Calculated properties

Calculations on gaseous [Y(SiH3)3]2 with PBE0-D3(BJ) yield a shortest Y-Si distance (centre to ligand) of 2.891 Å, a longest Y-Si distance (centre to ligand) of 2.986 Å, an intrinsic atomic orbital charge on the central Y of 0.86 e, a Bader charge on the central Y of 1.78 e and a distance between the two central atoms of 3.176 Å.